Computed values

## KMg3CdP3 [Pmm2, #25]
mBEEF results
formation energy from the elements: -0.6 eV per atom

## Hf4Ru5Ga [P4/mmm, #123]
PBEsol results
remark: without LO-TO splitting
highest phonon wavenumber at q = 0 (without LO–TO splitting): 235 cm⁻¹

## MnFe4Pt3Pd4 [Pmmm, #47], at the lattice parameters of MnFe4Pt3Ni4
MACE-MPA-0 (machine-learned potential) results
bulk modulus B0: 295 GPa

## Co2Cu2Ni [P-1, #2]
EAM (force field) results
mean atomic volume: 11 Å^3/atom

## Na2AgAuTe2 [P-6m2, #187]
HSE06 results
mean density of states in a window of roughly ±0.4 eV centred on EF: 0.030 states/eV per atom

## NbV4Co [F-43m]
PBEsol results
density ρ: 7.222 g/cm^3
mean nearest-neighbor separation: 2.567 angstrom
lattice parameter a: 6.890 angstrom
V-site bond length averaged over the 6 nearest neighbours: 2.436 angstrom

## C10H10AuN2S8 [P-1, #2]
r2SCAN+D3(BJ) results
theoretical direct band gap: 0.306 eV

## Mn2Ge [P63/mmc, #194], biaxially strained by +1.5% in the (0001) plane
PBEsol results
net spin moment: 1.4 μB per atom

## Al4SiO8 [C2/m], -2.4% biaxial strain in the (001) plane
PBEsol results
mean atomic volume: 9 Å^3/atom

## Mg2MnWO6 [P21/c, #14]
PBEsol results
theoretical VBM–CBM gap: 0.0 eV

## Sb6TeSe3 [Pm, #6], biaxially strained by +2.4% in the (100) plane
PBEsol results
mean density of states in a window of roughly ±0.2 eV centred on EF: 0.395 states/eV per atom
strain energy per atom: 7.387 meV per atom
mean in-plane stress σ∥ (positive = tensile): 1.765 GPa

## Au2PbGa2 [P63/mmc, #194]
MACE-MPA-0 (machine-learned potential) results
GH: 12.55 GPa
Hill-averaged Young's modulus: 35.09 GPa
stiffness matrix element C11: 69.59 GPa
stiffness matrix element C12: 51.87 GPa
stiffness matrix element C13: 47.78 GPa
stiffness matrix element C33: 82.01 GPa